First-principles data

Within DFT-r2SCAN, EuYPb6 [P4/mmm, no. 123] is found to have an avg. Bader charge (Eu) of 1.22 e, an avg. Bader charge (Y) of 1.54 e and an avg. Bader charge (Pb) of -0.46 e.
Within r²SCAN+U+rVV10, CsCu2PtCl8 [R-3] is found to have a saturation magnetization of 0.040 T and a P(E_F) of -100 %.
KMo2O6F [C2/c] was studied in DFT-r2SCAN, where its E_f equals -2.27 eV atom⁻¹.
Within DFT-r2SCAN, Pd2Pt9In [P4/mmm, no. 123] is found to have a theoretical E_gap with SO coupling of 0.00 eV.
The 119Sn nuclear gamma resonance (NGR) spectrum of K2SnBi [Pbcm, no. 57] was studied in r²SCAN+rVV10, where its Sn Mössbauer isomer shift with respect to CaSnO3 or SnO2 equals 2.51 mm/s, its quadrupolar splitting for Sn equals -1.00 mm/s, its EFG V_zz (Sn) equals 11.2 ×10²¹ V/m² and its η_Q(Sn) equals 0.69.
Within DFT-r2SCAN, Y10Mg3Ni [P63/mmc] is found to have an Y 4d orbital occupancy per atom of 2.1, a band center ε_4d − E_F of occupied Y states of -1.04 eV, a Ni 3d orbital occupancy per atom of 8.8 and a band center ε_3d − E_F of occupied Ni states of -2.22 eV.
Within r²SCAN+rVV10 shifted to the HSE06 gap, Sr3As14 [P21/c, no. 14] is found to have a theoretical blueshift of the absorption onset from the bandgap of 0.19 eV, a threshold energy for direct absorption of 10 per micrometer of 2.04 eV, a direct contribution to the absorption coefficient at 589 nm of 14 per μm and a theoretical maximum power conversion efficiency of a 0.5 μm thick solar cell from direct absorption of 23.6 %.
CsAt [Pm-3m, no. 221] was studied in r²SCAN+rVV10 shifted to the HSE06 gap, where its threshold energy for direct absorption of 10 per micrometer equals 4.64 eV, its direct contribution to the absorption coefficient at 589 nm equals 0.00 per μm and its theoretical maximum power conversion efficiency of a 0.5 μm thick solar cell from direct absorption equals 0.0 %.
Within DFT-r2SCAN, Sc2ZrMoO8 [Cmmm, no. 65] is found to have an energy above the ground-state hull of 76 meV per atom, an atomization energy per atom of 6.70 eV atom⁻¹ and a theoretical density of 4.67 g cm⁻³.
Within DFT-r2SCAN, ScHf2Zr3N6 [C2/m, no. 12] is found to have a VLT (10 nm film) of 69 %, a width of the hyperbolic frequency range of 0.00 eV and a mean imaginary part of the interband dielectric function from 800 to 2500 nm of 26.
Within DFT-r2SCAN, Ni2Cu5Zn5 [C2/m, no. 12] is found to have an average Bader volume per Ni atom of 11.9 Å³, an average Bader volume per Cu atom of 12.2 Å³ and an average Bader volume per Zn atom of 11.9 Å³.
Within DFT-r2SCAN, the 57Fe nuclear gamma resonance (NGR) spectrum of Sr2Fe(CN)2 [Ibam, no. 72] is found to have a chemical isomer shift of Fe relative to metallic α-iron of -0.04 mm/s, a quadrupolar splitting for Fe of -1.39 mm/s, an EFG V_zz (Fe) of -8.35 ×10²¹ V/m² and a η_Q(Fe) of 0.10.